According to PBE against the same structure, Os<sub>2</sub>Sc in Fd-3m, cubic (compare: structure) has a PBE energy relative to the lower-energy structure reported in the trial of 70 meV/atom. At the hybrid DFT (HSE06) level, CdNa<sub>2</sub>O<sub>2</sub> in Pbcn, orthorhombic shows an E<sub>g</sub>^HSE06 of 2.39 eV.